BiI8O8Pr7 [No. 99] by r²SCAN (remark: 4f moments left out) -> magnetic moment per atom 0.0 μB/atom
CuLu3O6 [No. 2] by r2SCAN+U -> magnetic moment per atom 0.0 μB/atom
Pd7Si9Y3 [No. 5] by r²SCAN -> enthalpy of formation -0.7 eV/atom
HgNa3O12Ru4 [No. 146] by r²SCAN -> V/N 12 A^3/atom
AlCo2Nb(11-20) surface [No. 194] by r²SCAN -> surface energy σ 2.6 J/m²
BaPt2Au3 [P6/mmm], (10-10) surface by r²SCAN -> surface energy σ 1.0 J/m²
NiIr [Pnma], (103) surface by r²SCAN -> surface energy σ 2.4 J/m²
NaBiNiWO6 [P21] by HSE06 -> magnetic moment per atom 0.0 μB/atom
ILuS [No. 59] by HSE06 -> calculated minimum direct band gap 3.67 eV, density ρ 5.06 g/cm³, decomposition energy (negative if stable) -29 meV/atom [observed: ILuS (hexagonal): density = 5.7 g/cm³ (X-ray density)]
CaCu5O12V2 [No. 201] by r²SCAN -> calculated band-gap energy 0.0 eV
CdP16Zn7(001) surface [No. 5] by r2SCAN+rVV10 -> semilocal ionization energy 4.62 eV, electron affinity (semilocal DFT) 3.11 eV
F2Pb3S2 [No. 199] by HSE06 -> calculated band-gap energy 2.6 eV